Calculated properties

1. CaSc₂Ni₉ in R3̄m: r2SCAN N(EF) 0.71 per eV per atom
2. ScZr₁₂In₃ in P4/mmm: r2SCAN real part of the dielectric constant at a wavelength of 633 nm -5.0, imaginary dielectric function ε2(633 nm) 22
3. Rb₄CuHg₃F₁₂ in I4/mmm: HSE06 calculated band gap with SOC 2.75 eV
4. Ca₂LuSe₃ in P3̄m1: r2SCAN intensity reflection coefficient at 450 nm 12 %, intensity reflection coefficient at 550 nm 6 %, intensity reflection coefficient at 633 nm 6 %, intensity reflection coefficient at 650 nm 9 %
5. BaLaAuTe3 in Pnma: r2SCAN+rVV10 minimum gold–tellurium bond distance d_min 2.69 Å, minimum lanthanum–tellurium bond distance d_min 3.25 Å, minimum barium–tellurium bond distance d_min 3.50 Å
6. Ti₂NbFe in P4/mmm: r2SCAN Ti-site Vzz 0.68 ×10²¹ V/m², asymmetry parameter η of the Ti EFG tensor 0.00, Ti quadrupolar coupling constant CQ (absolute value) 4.08 MHz, maximum titanium nuclear quadrupole resonance (NQR) frequency 0.874 MHz, Nb-site Vzz -1.27 ×10²¹ V/m², asymmetry parameter η of the Nb EFG tensor 0.00
7. Y₃Mg₃CuAuZn in P6̄: r2SCAN Y-site Vzz 3.83 ×10²¹ V/m², asymmetry parameter η of the Y EFG tensor 0.38, Mg-site Vzz 0.17 ×10²¹ V/m², asymmetry parameter η of the Mg EFG tensor 0.87, Mg quadrupolar coupling constant CQ (absolute value) 0.811 MHz, maximum magnesium nuclear quadrupole resonance (NQR) frequency 0.219 MHz
8. Ba₃In₂Sb₄ in C2/c: r2SCAN+rVV10 electron DOS mass mde 0.66 m_e, Nc at 300 K 1.4e+19 cm⁻³, energy offset of the second conduction band from the first 0.07 eV, hole effective mass 0.34 m_e, hole density-of-states effective mass 0.37 m_e, valence band effective density of states Nv at 300 K 5.7e+18 cm⁻³
9. LuF₃ in Pm3̄m: r2SCAN average QTAIM atomic volume of Lu 12.0 Å³, average QTAIM atomic volume of F 17.9 Å³
10. BSeF in P3m1: r2SCAN+rVV10 in-plane (ab) hole effective mass 0.37 m_e, hole effective mass along c 26 m_e
11. AgNbWO₆ in P3̄1c: r2SCAN O 2p orbital occupancy per atom 4.8, VBM-referenced center of mass of the occupied O 2p partial DOS -3.90 eV
12. Rb₂AsP₂ in Fmmm: r2SCAN + spin-orbit coupling spin splitting of the valence band 0.00 meV, valence-band spin-splitting coefficient α 0.00 eV Å, spin-orbit-induced spin splitting in the conduction band 0.00 meV, spin-splitting coefficient α for conduction electrons 0.00 eV Å
13. VCo2Rh in P4/mmm: r2SCAN Co–Co nearest-neighbor distance 2.53 Å, minimum vanadium–rhodium bond distance d_min 2.53 Å
14. TiV₂Pd₈ in C2/m: r2SCAN average QTAIM atomic volume of Ti 9.6 Å³, average QTAIM atomic volume of V 10.3 Å³, average QTAIM atomic volume of Pd 16.4 Å³
15. RbTlWCl₆ in P3̄1c: r2SCAN+U+rVV10 shifted to the HSE06 gap calculated energy difference ΔE (absorption onset minus band gap) 1.11 eV, photon energy at which the direct absorption coefficient reaches 10 μm⁻¹ 3.29 eV, direct-transition absorption coefficient α(589 nm) 0.00 per μm, maximum theoretical PV efficiency for a 0.5-micrometer-thick absorber (direct absorption only) 7.6 %
16. MgRh₂IrB in P4/mmm: r2SCAN CIE L* 81, CIELAB a* (+ red, − green) -3, b* (CIELAB color) 2, chroma in the CIE L*a*b* colour space 3